Computed values

At the r2SCAN meta-GGA level, SrAu2In (R-3m) shows a plasma frequency of 6.44 eV, a rms Fermi velocity of 9.77 ×10⁵ m/s, a resistivity times mean free path of 12.1 ×10⁻¹⁶ Ω m², a lowest plasma frequency of 4.20 eV, a highest plasma frequency of 7.31 eV and a resistivity times mean free path along best axis of 9.89 ×10⁻¹⁶ Ω m².
According to r2SCAN meta-GGA, YMg<sub>4</sub>Cu<sub>2</sub> (No. 65) has a plasma frequency of 6.18 eV, a rms Fermi velocity of 7.75 ×10⁵ m/s, a resistivity times mean free path of 10.4 ×10⁻¹⁶ Ω m², a lowest plasma frequency of 5.63 eV, a highest plasma frequency of 6.46 eV and a resistivity times mean free path along best axis of 9.62 ×10⁻¹⁶ Ω m².